{"formula": "Ru2 Si2 Y1", "sg": "I4/mmm, No. 139", "case": "substitutional Hf on the Y site (Hf_Y), on 1 of 5 sublattice sites", "xc": "r2SCAN+SOC", "remark": "doubtful: it includes the strain energy of another functional's geometry", "substitution energy [eV]": 1.1}
{"formula": "As3 Ga6 N1 P1 Sb1", "sg": "P1, No. 1", "case": "substitutional Si on the As site (Si_As) (site 3 of 3), on 1 of 12 sublattice sites", "xc": "r2SCAN meta-GGA", "remark": "doubtful: it includes the strain energy of another functional's geometry", "substitution energy [eV]": 1.3}